DFT results

MoWBiNaO$_{8}$ [#82]; DFT (r2SCAN); formation energy relative to the convex hull 0.0 meV atom⁻¹; energy of cohesion 5.41 eV atom⁻¹; density 6.70 g cm⁻³; SOC-corrected formation energy -2.053 eV atom⁻¹
La2Mn2O7 [Fd-3m]; r2SCAN+U shifted to the HSE06 gap; α$_{dir}$(589 nm) 0.78 per μm; photovoltaic efficiency limit of a 0.5 μm film from direct optical transitions 18.8 %
Y$_{3}$Rh$_{7}$Pt$_{2}$ intermetallic [#166]; DFT (r2SCAN); reflectivity (450 nm) 59 %; reflectivity (550 nm) 63 %; reflectivity (633 nm) 66 %; reflectivity (650 nm) 66 %
Tl$_{2}$PbCuN$_{6}$O$_{12}$ [#69]; DFT (r2SCAN); nearest-neighbour N–O distance 1.24 Å; nearest-neighbour Cu–N distance 2.03 Å; nearest-neighbour Pb–O distance 2.76 Å; nearest-neighbour Tl–O distance 3.07 Å
RbCeSiS4 [P21]; hybrid DFT (HSE06); calculated band gap 3.6 eV
C$_{6}$H$_{15}$AgF$_{6}$N$_{3}$P [#2]; r2SCAN+rVV10; formation energy relative to the convex hull 100 meV atom⁻¹; energy of cohesion 4.18 eV atom⁻¹; density 2.34 g cm⁻³
NaAgMg2Br6 [C2/c]; r2SCAN+rVV10; mean Na Bader volume 9.6 Å^3; mean Ag Bader volume 20.2 Å^3; mean Mg Bader volume 6.6 Å^3; mean Br Bader volume 41.4 Å^3
Sr2Au3In6 [P-62m]; DFT (r2SCAN) (remark: metallic, and in good metals electrons carry most of the heat); Pugh's ratio B/G 2.64; v$_{l}$ 3.23 km s⁻¹; transverse acoustic velocity 1.62 km s⁻¹; Debye velocity 1.82 km s⁻¹; Debye temperature T$_{D}$ 183 K; theoretical minimum κ$_{L}$ 0.41 W m⁻¹ K⁻¹
NiAs-type cobalt monoantimonide; DFT (r2SCAN); ρ × λ (worst axis) 20.6 ×10⁻¹⁶ Ω m²
K$_{3}$S$_{3}$O$_{11}$H [#14]; DFT (r2SCAN); calculated smallest direct band-gap energy E$_{g}$,dir 6.14 eV
CaNiMoO$_{9}$P$_{2}$ [#62]; r2SCAN+U; conduction-band effective mass along b 11 m_e; conduction-band effective mass along a 33 m_e; electron effective mass m$_{e}$* along the c direction 43 m_e
cesium cerium cobalt chloride (CsCeCo$_{2}$Cl$_{8}$) [#148]; r2SCAN+U+rVV10; formation energy relative to the convex hull 77 meV atom⁻¹; density 3.33 g cm⁻³
europium iridium silicide (EuIrSi$_{3}$) [#107]; DFT (r2SCAN); mean Eu Bader volume 17.7 Å^3; mean Ir Bader volume 25.6 Å^3; mean Si Bader volume 14.9 Å^3
manganese rhodium silicide (Mn$_{5}$Rh$_{6}$Si) [#71]; DFT (r2SCAN); unscreened plasma frequency 3.00 eV; rms band velocity at the Fermi level 3.37 ×10⁵ m/s; ρ$_{0λ}$ product 20.9 ×10⁻¹⁶ Ω m²; lowest Drude plasma frequency 1.74 eV; largest principal plasma frequency 3.72 eV; ρ$_{0λ}$ along the best axis 14.9 ×10⁻¹⁶ Ω m²
trivanadium tetrasulfide [#12]; hybrid DFT (HSE06); electron effective mass m* 0.74 m_e
CrGeOS [#38]; r2SCAN+rVV10; largest spin magnetic moment in an atom-centered sphere 2.23 μB